compound; case; functional; result
the transition state of the gas-phase protolysis BI(CH3)2 + HI → BI2CH3 + CH4; singlet path; ωB97X-D3(BJ); "imaginary frequency ν‡ (absolute value) 899 1/cm; B–H distance for the extra bond between the two reactants 1.42 angstrom; MBO of the extra B–H bond between the two reactants 0.25; sum of Hirshfeld atomic charges Σq over the fragment from reactant 1 -0.04 e"
first-order saddle point on the gas-phase ligand-exchange pathway from TiF4 + GeH4 to TiHF3 + GeH3F; singlet path; ωB97X-D3(BJ); "imaginary frequency ν‡ (absolute value) 287 1/cm; Ti–Ge distance for the extra bond between the two reactants 3.08 angstrom; MBO of the extra Ti–Ge bond between the two reactants 0.21; sum of Hirshfeld atomic charges Σq over the fragment from reactant 1 -0.16 e"
transition state for gas-phase oxidative addition of CH3CH2I to Ru(CH2CHCHCH2)(CO)2 to give Ru(CH2CHCHCH2)(C2H5)I(CO)2; singlet path; ωB97X-D3(BJ); "imaginary frequency ν‡ (absolute value) 451 1/cm; sum of Hirshfeld atomic charges Σq over the fragment from reactant 1 -0.01 e"
transition state of the gas-phase protolysis Ir(acac)(cod) + H2O2 → Ir(OOH)(cod) + Hacac; "singlet path; Hacac: acetylacetone (enol), acac: acetylacetonate, cod: 1,5-cyclooctadiene"; ωB97X-D3(BJ); "imaginary frequency ν‡ (absolute value) 69 1/cm; sum of Hirshfeld atomic charges Σq over the fragment from reactant 1 -0.10 e"
the transition state of the gas-phase protolysis ReCl5 + (CH3)3CNH2 → Re((CH3)3CNH)Cl4 + HCl; triplet path; ωB97X-V; "imaginary frequency ν‡ (absolute value) 911 1/cm; sum of Hirshfeld atomic charges Σq over the fragment from reactant 1 -0.15 e; spin density summed over the first reactant's atoms 1.98"
the second transition state in the aqueous cleavage of the Ti-O bond of Ti(OH)3-OTi(OH)3 (a cluster model of TiO2) by F⁻; "3 further explicit waters, etchant at 1 mol/L, a path on which the metal first binds the new group; at this point: Ti-O breaks"; B3LYP-D4/C-PCM; imaginary frequency (absolute value) 41 1/cm
transition state of the gas-phase abstraction Si(CH3)3(N(CH3)2) + Cl → Si(CH2)(CH3)2(N(CH3)2) + HCl; doublet path; ωB97X-D3(BJ); "imaginary frequency ν‡ (absolute value) 973 1/cm; sum of Hirshfeld atomic charges Σq over the fragment from reactant 1 0.21 e; spin density summed over the first reactant's atoms 0.67"
first-order saddle point on the gas-phase ligand-exchange pathway from IrCl(CO)3 + SiH(CH3)3 to IrH(CO)3 + SiCl(CH3)3; singlet path, step 2 of 2; ωB97X-D3(BJ); "imaginary frequency ν‡ (absolute value) 184 1/cm; Ir–Si distance for the extra bond between the two reactants 2.73 angstrom; MBO of the extra Ir–Si bond between the two reactants 0.33; sum of Hirshfeld atomic charges Σq over the fragment from reactant 1 -0.01 e"
transition state for formation of GeH3SiCl3 and H2 from GeH4 and SiHCl3 by homogeneous vapor-phase silylation; singlet path; ωB97X-D3(BJ); "imaginary frequency ν‡ (absolute value) 1361 1/cm; H–Si distance for the extra bond between the two reactants 1.57 angstrom; MBO of the extra H–Si bond between the two reactants 0.45; sum of Hirshfeld atomic charges Σq over the fragment from reactant 1 0.13 e"
the transition state of the gas-phase protolysis AlCl3 + HBr → AlBrCl2 + HCl; singlet path; ωB97X-D3(BJ); "imaginary frequency ν‡ (absolute value) 630 1/cm; sum of Hirshfeld atomic charges Σq over the fragment from reactant 1 -0.09 e"
the transition state of the gas-phase oxidative addition MoHCp(CO)2 + CH3OH → MoH2(CH3O)Cp(CO)2; singlet path; ωB97X-D3(BJ); "imaginary frequency ν‡ (absolute value) 1134 1/cm; C–H distance for the extra bond between the two reactants 1.82 angstrom; MBO of the extra C–H bond between the two reactants 0.14; sum of Hirshfeld atomic charges Σq over the fragment from reactant 1 0.18 e"
TS for the abstraction Al(CH3)2Cl + CF3 → Al(CH2)(CH3)Cl + CHF3 in the gas phase; doublet path; ωB97X-D3(BJ); "imaginary frequency ν‡ (absolute value) 1669 1/cm; sum of Hirshfeld atomic charges Σq over the fragment from reactant 1 -0.05 e; spin density summed over the first reactant's atoms 0.49"
transition state for gas-phase oxidative addition of CH3CH2I to CoCl2 to give Co(C2H5)Cl2I; quartet path; ωB97X-D3(BJ); "imaginary frequency ν‡ (absolute value) 118 1/cm; sum of Hirshfeld atomic charges Σq over the fragment from reactant 1 -0.26 e; spin density summed over the first reactant's atoms 3.02"
transition state of the gas-phase oxidative addition Ir(EtCp)(CO) + CH3OH → IrH(CH3O)(EtCp)(CO); singlet path; ωB97X-D3(BJ); "imaginary frequency ν‡ (absolute value) 1318 1/cm; sum of Hirshfeld atomic charges Σq over the fragment from reactant 1 0.06 e"
transition structure for gas-phase ligand exchange, Nb(CH3O)5 + SiH3N(CH3)2 → Nb(N(CH3)2)(CH3O)4 + SiH3OCH3; singlet path, step 2 of 2; ωB97X-D3(BJ); "imaginary frequency ν‡ (absolute value) 68 1/cm; sum of Hirshfeld atomic charges Σq over the fragment from reactant 1 0.06 e"
TS(WOCl4 + HCOOH → W(HCOO)(OH)Cl4, gas-phase addition); singlet path; ωB97X-D3(BJ); "imaginary frequency ν‡ (absolute value) 111 1/cm; sum of Hirshfeld atomic charges Σq over the fragment from reactant 1 -0.09 e"